First-principles data

| Compound | Symmetry | Functional | Formation energy per atom [eV/atom] | experiment |
|---|---|---|---|---|
| Ho2MgGe2 | P4/mbm | DFT-r2SCAN | -0.88 | - |
| C4H16In2N2S7Sb2 | C2/c | r²SCAN+rVV10 | -0.33 | - |
| CaFeP4O12 | C2/c | r²SCAN+U | -2.56 | - |
| SrCdBiF | P4/nmm | r²SCAN+rVV10 | -1.90 | - |
| Rb2SrI3Br | Immm | r²SCAN+rVV10 | -1.85 | - |
| Mg2RuIr5B2 | P4/mbm | DFT-r2SCAN | -0.37 | - |
| La3Ru2Ga2 | P2_1/m | DFT-r2SCAN | -0.54 | - |
| Ba2InO4 | I4/mmm | DFT-r2SCAN | -2.28 | - |
| Na2Pb3PuS6 | C2/m | r²SCAN+rVV10 | -1.17 | - |
| Y3IrSi2 | Pnma | DFT-r2SCAN | -0.93 | - |
| Ta4AlGeC2 | P-6m2 | DFT-r2SCAN | -0.54 | - |
| SmAu2Al2 | P4/nmm | DFT-r2SCAN | -0.82 | - |
| Al2O3 | Pm | DFT-r2SCAN | -3.19 | Al2O3 (α, R-3c): formation enthalpy -1675.7 kJ/mol |
| RbK2PuBr6 | P2_1/c | r²SCAN+U | -2.01 | - |
| Y12Ni5Ga | Immm | DFT-r2SCAN | -0.30 | - |
| Ca7As3N2 | Cmmm | r²SCAN+rVV10 | -1.22 | - |
| Sc3Cu2In4 | C2/m | DFT-r2SCAN | -0.39 | - |
| Cs2PtBr4Cl2 | I4/mmm | r²SCAN+rVV10 | -1.35 | - |
| ErPSe4 | P-1 | r²SCAN+rVV10 | -0.98 | - |
| SrSbO3 | P2_1/c | DFT-r2SCAN | -2.20 | - |
| Fr3Am(PO4)2 | P-3m1 | DFT-r2SCAN | -2.60 | - |
| Li5AgCl6 | C2/m | DFT-r2SCAN | -1.82 | - |
| Na3Sb(BO3)(PO4) | P21/m | DFT-r2SCAN | -2.19 | - |
| Ta2WMn | Fm-3m | DFT-r2SCAN | -0.03 | - |
| SnSeS | C2/m | r²SCAN+rVV10 | -0.47 | - |
| Ba3SbO | Pm-3m | r²SCAN+rVV10 | -1.81 | - |
| SrTeBr6 | C2/m | r²SCAN+rVV10 | -1.08 | - |
| AgScTe2 | R3m | r²SCAN+rVV10 | -0.91 | - |
| Y2FeNi2 | Immm | DFT-r2SCAN | -0.26 | - |
| La8Sb3As3 | C2 | r²SCAN+rVV10 | -1.43 | - |
| NaSrNpBr6 | P-31c | r²SCAN+rVV10 | -2.02 | - |
| Zr4PtGa | I422 | DFT-r2SCAN | -0.65 | - |